Simulation summary

Within CCSD(T)//ωB97X-D3(BJ), the gas-phase ion-pair formation e⁻ + Ti(OiPr) → Ti⁺ + OiPr⁻ + e⁻ (remark: not checked against measurements; a ground state's spin is unsure) is found to have a 0 K thermochemical limit for the reaction of 9.26 eV.

gaseous MoCp2F2⁻ (quartet, rearranged, anion of: bis(cyclopentadienyl)difluoromolybdenum) was studied in ωB97X-D3(BJ), where its Mo-C distance (min.) equals 2.310 Å and its Mo-F distance (min.) equals 1.982 Å.

Within rev-vdW-DF2 with HSE06 band edges, interstitial Ni (Ni_i) in GeAsSe [#52] (μ_i = μ_i(pure element) for every species) (remark: a lower state may be missing; not checked against measurements) is found to have a midgap formation energy of 0.66 eV and an equilibrium charge state for a mid-gap Fermi level of 0.00 e.

Si-O cleavage by aqueous HO2⁻ (O-O bond preserved) in a SiF3-OSiH3 cluster representing SiO2 (3 extra explicit H2O, [etchant] = 1 M, associative pathway) was studied in PBE0-D3(BJ)/SMD//B3LYP-D4 (remark: this method missed its lab check; the change with temperature is unreliable), where its log10 of the reaction rate per bond in 1/s from the Eyring equation at 80 °C with 1 M etchant equals 3.6.